DFT results

Crystal, Symmetry, Case, Theory, Principal ¹⁴N hyperfine value (smallest in size) [MHz], Principal ¹⁴N hyperfine value (middle in size) [MHz], Principal ¹⁴N hyperfine value (largest in size) [MHz], Core-polarization part of the isotropic ¹⁴N hyperfine coupling [MHz]
h-BN, P63/mmc, "Mg on B's site next to O on N's site, at the measured lattice, charge -1, spin 1/2, about Cs symmetry, nucleus: N with 3 B at 1.43 to 1.45 Å, 4.11 Å from the atom with the most spin, mean of 2 alike", HSE06, 0.52, 0.52, 0.92, -0.01